DFT results

Within r2SCAN, Mn substituting for Si at the (131) twin boundary in C54 TiSi2 (most stable site, one solute atom per 0.73 nm², with a the shortest axis and c the longest) is found to have a shortest Mn-Si distance from the solute of 2.50 Å, a shortest Mn-Ti distance from the solute of 2.70 Å, a Bader charge of the Mn solute of 0.30 e, a Hirshfeld magnetic moment of the Mn solute of 3.36 μB and a Voronoi volume of the Mn solute of 14.3 Å³.